Computed values

TASK gives O interstitial in the interfacial region of Al2O3 on As-terminated (001) In0.5Ga0.5As (3.1 Å into the In0.5Ga0.5As from interface 1, the upper As-terminated (001) face of In0.5Ga0.5As against Al2O3, bonded to 1 As + 1 Ga at charge 0, bonded to 1 Al + 1 Ga at charge -2) (remark: one site in one model; a metastable level in HSE06; not converged with the cell's size; its depth differs with its charge; the same calculation in HSE06 missed its lab check) an ε(0/-1) − E_VBM, In0.5Ga0.5As of 0.30 eV and an ε(-1/-2) − E_VBM, In0.5Ga0.5As of 0.65 eV.
HSE predicts that interstitial C in beta-Ga2O3 (C2/m) (charge +1, spin 1/2, about C1 symmetry, nucleus: Ga with 6 O at 1.91 to 2.10 Å, 2.76 Å from the atom with the most spin) (remark: this charge is never the stable one; the isotropic part lacks core polarization) has a principal value of A(⁶⁹Ga) closest to zero of 80.1 MHz, a ⁶⁹Ga A-tensor eigenvalue of intermediate magnitude of 81.2 MHz and a largest-magnitude principal value of the ⁶⁹Ga hyperfine tensor of 87.2 MHz.
r²SCAN on HSE06 geometries gives Ba at the Hf position in monoclinic HfO2 (charge -1, spin 1/2, about C1 symmetry, nucleus: Hf with 7 O at 2.00 to 2.75 Å, 2.75 Å from the atom with the most spin) (remark: this charge is never the stable one) a spin-up minus spin-down electron count in the atom's Voronoi cell of -0.009 electrons.
HSE06 ΔSCF on r²SCAN geometries gives the nearest metal to an H on metal at an O vacancy holding one H (charge +1) in amorphous In-Zn oxide (In:Zn = 5:1) (remark: not checked against measurements; a learned potential made the glass; without the cell's charged background, about 0.2 eV higher per unit of positive charge; some sites include a lasting rearrangement of the glass) an In 3d ⟨ΔE_b⟩ over 14 In sites (zero at the mean In binding energy of the film without defects) of 0.26 eV, a ΔE_B(In 3d) relative to the In average in the defect-free film (minimum of 14 In sites) of -0.25 eV, a maximum ΔE_B(In 3d) over 14 In-occupied sites, referenced to the mean for In in the defect-free film of 0.48 eV, a relative In 3d binding energy (In mean in the defect-free film set to zero), mean across the 7 sites with 4 O + 1 H coordination of 0.37 eV, a relative In 3d binding energy (In mean in the defect-free film set to zero), mean across the 6 sites with 5 O + 1 H coordination of 0.10 eV and a Zn 2p ⟨ΔE_b⟩ over 7 Zn sites (zero at the mean Zn binding energy of the film without defects) of 0.43 eV.
PBEsol on HSE06 geometries gives the complex formed by Ti at the In position and Zn at the In position in bixbyite In2O3 (No. 206) (charge +1, spin 1/2, on the In site with 6 O at a mean 2.19 Å and the In site with 6 O at a mean 2.19 Å, about C1 symmetry, nucleus: In with 6 O at 2.12 to 2.29 Å, 4.79 Å from the atom with the most spin) (remark: a lower, rearranged state exists) a NQCC of ¹¹⁵In of -114 MHz and a spin-up minus spin-down electron count in the atom's Voronoi cell of 0.002 electrons.
r²SCAN gives an O atom (bonded to 1 In, 1 Ga and 1 Zn; 3.17 Å from the defect) at an O vacancy (charge +2; the missing O was bonded to 1 In, 2 Ga and 1 Zn; nearest metals In at 2.4 Å, Ga at 2.5 Å, Zn at 2.7 Å, Ga at 2.8 Å and Zn at 3.2 Å) in amorphous In-Ga-Zn oxide (In:Ga:Zn = 1:4:1) (remark: such values missed their lab check; a learned potential made the glass; includes a lasting rearrangement of the glass) an oxygen-17 quadrupolar coupling C_Q of 5.26 MHz and an asymmetry parameter of the nuclear quadrupole interaction of 0.16.
r²SCAN on r²SCAN+rVV10 geometries predicts that 2H-phase WSe2 (P63/mmc) with 12.5% substitution of V for W (dopant density 2.0×10²¹ cm⁻³) (bulk layered material, ordered neutral dopants, lattice constants fixed at pristine r2SCAN+rVV10 values, SOC neglected) (remark: not checked against measurements) has an E_C at 0.25 of K→H minus E_CBM (undoped host) of 0.255 eV, a Δ(E_valley − E_CBM) on doping for the conduction valley at fraction 0.25 from K toward H of -0.081 eV, a depth of the valence valley at K below the valence band edge in the undoped host of 0.225 eV and a change on doping in the depth of the valence valley at K below the valence band edge of 0.074 eV.
HSE06 on r²SCAN+rVV10 geometries predicts that the layered hexagonal polymorph of Al0.67Sc0.33N (kept unbuckled) containing 2.08% silicon in its cation sublattice and 2.08% carbon in its anion sublattice (cell and ions relaxed to zero stress, single Al31Sc16SiCN47 SQS cell) (remark: not checked against measurements) has a valence band top measured from that of the wurtzite phase, using anion alignment of 0.82 eV and a conduction-band offset relative to the wurtzite phase, aligned at the anions of -0.34 eV.
transition-state theory on RPBE//r²SCAN+rVV10 predicts that the reaction O-SiH2(NHtBu)* + H2O2 → O-SiH(NHtBu)(OH)* + H2O (oxidant's insertion; following O-H* + SiH2(NHtBu)2 → O-SiH2(NHtBu)* + tBuNH2; the grafted Si is bonded to one O of the surface) on α-cristobalite SiO2(101) with a single-silanol density of 4.9 nm⁻² (1.63 nm² supercell) (remark: not checked against measurements) has a log10 of the barrier-crossing rate in s⁻¹ per vacant site from the gas phase at 100 °C and 1 Torr of -10.5, a log10 of the barrier-crossing rate in s⁻¹ per vacant site from the gas phase at 200 °C and 1 Torr of -8.1, a log10 of the barrier-crossing rate in s⁻¹ per vacant site from the gas phase at 300 °C and 1 Torr of -6.5, a log10 of the barrier-crossing rate in s⁻¹ per vacant site from the gas phase at 400 °C and 1 Torr of -5.3, a log10 of the first-order rate constant in s⁻¹ for barrier crossing from the adsorbed state at 100 °C of -3.1 and a log10 of the first-order rate constant in s⁻¹ for barrier crossing from the adsorbed state at 200 °C of 0.1.
PBEsol on HSE06 geometries gives the complex formed by a Si-on-C antisite and vanadium at the Si position in 4H-SiC (4H polytype, charge +2, spin 1/2, on the hexagonal site of C and the hexagonal site of Si, about Cs symmetry, nucleus: C with 4 Si at 1.86 to 1.89 Å, 4.03 Å from the atom with the most spin) an isotropic HFCC for ¹³C of 6.56 MHz, a b(¹³C) (where A∥ = a + 2b) of 1.10 MHz and a spin-up minus spin-down electron count in the atom's Voronoi cell of 0.009 electrons.
PBEsol on HSE06 geometries gives a Cu substitutional in α-Ge (at the measured lattice, charge -2, spin 1/2, about Cs symmetry, nucleus: Cu with 4 Ge at 2.30 to 2.35 Å, part of the defect, 2.35 Å from the atom with the most spin) (remark: probably depends on the cell's size; sensitive to the k-mesh) a spin-up minus spin-down electron count in the atom's Voronoi cell of 0.119 electrons.
r²SCAN gives an In atom (bonded to 5 O; 3.22 Å from the defect) at an O vacancy (charge 0; the missing O was bonded to 1 In and 2 Ga; nearest metals Ga at 1.7 Å, Ga at 1.8 Å, In at 2.6 Å, In at 3.2 Å and Zn at 3.5 Å) in non-crystalline In–Ga–Zn oxide with [In]:[Ga]:[Zn] = 2:3:1 (remark: such values missed their lab check, which had only other elements; a learned potential made the glass) a ¹¹⁵In quadrupolar coupling constant C_Q of 131 MHz and an asymmetry parameter of the nuclear quadrupole interaction of 0.63.